orthorhombic HfO2 (Pca2_1, no. 29), complex of nitrogen incorporated on the oxygen sublattice and titanium incorporated on the hafnium sublattice (N_{O}–Ti_{Hf}), charge +1, at a 3-fold site of O, C1 symmetry, local vibrational mode: the only one, mainly a stretch of O-N
functional: HSE06 at r²SCAN's lattice
remark: its lab check passed, but had no case like this; may lie within the host's longitudinal optical band
wave number within the harmonic approximation: 890 cm^-1

reaction HI* → H* + I* on Mo(110) precovered with 1.7 PhEt per nm², 1.75 nm² cell, PhEt: ethylbenzene
functional: harmonic transition-state theory on RPBE//rev-vdW-DF2
remark: the search may have missed a lower arrangement of the layer; any barrier to entering the layer is left out; the saddle is mainly another motion than the bond's breaking
log10 of the reactive sticking probability at 300 °C, assuming no blocking by the layer: -2.6

a-Y2O3/a-SiO2 interface with a nearby oxygen vacancy, 5.3 Å from interface 1 on the amorphous Y2O3 side, bonded to 3 Y atoms, EF at the valence-band top of amorphous Y2O3, relative to molecular O2
functional: HSE06 hybrid DFT
remark: one site in one model; a lower structure may be missing; not checked against measurements
E_form(q = +2): -1.36 eV

amorphous Ta2O5, one triplet O2 molecule, at one cell's bottleneck, in a ring of 6 Ta and 6 O atoms, centred 1.22 Å from the nearest atom of the undisturbed glass, closest contact O to O 2.34 Å
functional: r²SCAN+rVV10
remark: not checked against measurements; a learned potential made the glass; bonds of the glass change; the search can miss sites where the gas takes an electron or reacts
overall permeation barrier along the optimal minimum-energy path (MEP) through the glass, referenced to the isolated gas species: 2.45 eV
Ea for diffusion (highest transition state on the easiest route through the glass vs. the most stable site): 2.82 eV
ΔE_ZPE for the barrier to permeation: 0.06 eV

In-Zn-O in the amorphous phase (In:Zn at. ratio 5:1), O atom (bonded to 4 In; 3.60 Å from the defect) at interstitial H (charge +1; as a hydroxyl; nearest metals Zn at 2.4 Å, In at 2.6 Å, In at 2.7 Å, In at 3.0 Å and In at 3.1 Å)
functional: r2SCAN meta-GGA
remark: such values missed their lab check; a learned potential made the glass
C_Q (e²qQ/h) of ¹⁷O: 1.92 MHz
asymmetry parameter η of the electric field gradient tensor: 0.36

gaseous GaMe(iBu), name: isobutyl(methyl)gallium
functional: G0W0@ωB97X-D3(BJ)//ωB97X-D3(BJ)
remark: not checked against measurements
vertical ionization energy from occupied level 1 (counted from the HOMO, degenerate levels as one): 6.9 eV
vertical ionization energy from occupied level 2 (counted from the HOMO, degenerate levels as one): 9.1 eV
vertical ionization energy from occupied level 3 (counted from the HOMO, degenerate levels as one): 9.7 eV
vertical ionization energy from occupied level 4 (counted from the HOMO, degenerate levels as one): 11.7 eV
vertical ionization energy from occupied level 5 (counted from the HOMO, degenerate levels as one): 12.2 eV
vertical ionization energy from occupied level 6 (counted from the HOMO, degenerate levels as one): 12.9 eV

amorphous In-Ga-Zn oxide (In:Ga:Zn = 1:1:4), Ga atom (bonded to 4 O; 3.32 Å from the defect) at an O vacancy with one H 2.1 Å away (charge -1; as H on metal; the missing O was bonded to 1 Ga and 2 Zn; the metals nearest to the vacant site are Ga at 1.5 Å, Zn at 1.6 Å, Zn at 1.9 Å, Ga at 3.3 Å and Zn at 3.4 Å)
functional: r2SCAN meta-GGA
remark: not checked against measurements; a learned potential made the glass; it may ionize in a larger cell; metals trap two of the electrons, and in HSE06 such forms are almost never as stable as charge +1; without the cell's charged background, about 0.2 eV higher per unit of positive charge; with the core hole its sign may differ
Ga 1s binding energy shift in the initial-state approximation, relative to the Ga mean in the pristine film: -0.10 eV
Ga 1s BE shift (initial state only, same atom, defective minus pristine): -0.04 eV

p(2×2) buckled-dimer reconstruction of clean Si(100), band of the Si-Cl stretch of Cl bonded to Si (one mode per cell) at the reacting site before the step HfCl3* → HfCl2* + Cl* (earlier: HfCl4 dissociates at its bond to Cl), 1.2 nm² surface cell
functional: rev-vdW-DF2
wave number (harmonic): 503 cm^-1